intermetallic VCo5 (space group Cmmm), (010) facet, 10.5 Å film; GGA-PBEsol (remark: doubtful); ⟨dNN⟩: 2.409 Å; extent of the slab's atomic coordinates along the surface normal: 8.639 Å; minimum interatomic distance: 2.402 Å
vanadium titanium oxide (V2Ti2O7) (space group C2/m), (010) facet, 4.3 Å film; r²SCAN; ⟨dNN⟩: 1.853 Å; extent of the slab's atomic coordinates along the surface normal: 3.107 Å; minimum interatomic distance: 1.799 Å
CaIr2SiGe (space group I4mm), (100) facet, 4.1 Å film; r²SCAN; ⟨dNN⟩: 2.474 Å; extent of the slab's atomic coordinates along the surface normal: 2.687 Å; minimum interatomic distance: 2.306 Å
Tl2RuCl2Br4 (space group C2/m), (110) facet, 5.7 Å film; r²SCAN; ⟨dNN⟩: 2.599 Å; extent of the slab's atomic coordinates along the surface normal: 3.016 Å; minimum interatomic distance: 2.307 Å
cadmium zinc telluride (CdZn3Te4) (space group R3m), (11-20) facet, 4.4 Å film; HSE; ⟨dNN⟩: 2.605 Å; extent of the slab's atomic coordinates along the surface normal: 2.974 Å; minimum interatomic distance: 2.577 Å
Ti2TaSi2 (space group P4/mbm), (101) surface, 9.0 Å film; r²SCAN; ⟨dNN⟩: 2.500 Å; extent of the slab's atomic coordinates along the surface normal: 8.450 Å; minimum interatomic distance: 2.356 Å
zirconium oxide (Zr3O), (10-10)-oriented film, about 8 Å thick, with S for the outermost O; GGA-PBEsol; ⟨dNN⟩: 2.273 Å; distance between the outermost atomic planes: 7.747 Å; nearest-neighbour distance from a substitution site to the rest of the slab: 2.467 Å
intermetallic Mg8Au3Sn2 (space group Cmmm), (010) facet, 6.8 Å film; r²SCAN; ⟨dNN⟩: 2.786 Å; extent of the slab's atomic coordinates along the surface normal: 6.788 Å; minimum interatomic distance: 2.754 Å
intermetallic V5Cr (space group Cmmm), (100) facet, 4.1 Å film; r²SCAN; ⟨dNN⟩: 2.309 Å; extent of the slab's atomic coordinates along the surface normal: 2.204 Å; minimum interatomic distance: 2.197 Å
disodium acetylide (space group Immm), (010) facet, 16.2 Å film; HSE; ⟨dNN⟩: 1.900 Å; extent of the slab's atomic coordinates along the surface normal: 14.41 Å; minimum interatomic distance: 1.250 Å
SmRuGe (space group P4/nmm), (100) surface, 8.5 Å film; GGA-PBEsol; ⟨dNN⟩: 2.585 Å; extent of the slab's atomic coordinates along the surface normal: 6.698 Å; minimum interatomic distance: 2.439 Å
Sc4ZrCu5 (space group P4/mmm), (101) surface, 12.6 Å film; r²SCAN; ⟨dNN⟩: 2.687 Å; extent of the slab's atomic coordinates along the surface normal: 11.85 Å; minimum interatomic distance: 2.577 Å
intermetallic Sc2NiAl (space group P4/mmm), (110) facet, 9.1 Å film; r²SCAN; ⟨dNN⟩: 2.665 Å; extent of the slab's atomic coordinates along the surface normal: 6.971 Å; minimum interatomic distance: 2.515 Å
strontium iridium arsenide (SrIr2As2) (space group I4/mmm), (100) facet, 8.1 Å film; r²SCAN; ⟨dNN⟩: 2.588 Å; extent of the slab's atomic coordinates along the surface normal: 6.809 Å; minimum interatomic distance: 2.362 Å
hafnium titanium phosphide (Hf3TiP4) (space group P3m1), (11-20) facet, 3.6 Å film; r²SCAN; ⟨dNN⟩: 2.476 Å; extent of the slab's atomic coordinates along the surface normal: 2.408 Å; minimum interatomic distance: 2.415 Å
BaRhBiO6 (space group P312), (11-20) surface, 8.1 Å film; GGA-PBEsol; ⟨dNN⟩: 1.979 Å; extent of the slab's atomic coordinates along the surface normal: 7.814 Å; minimum interatomic distance: 1.723 Å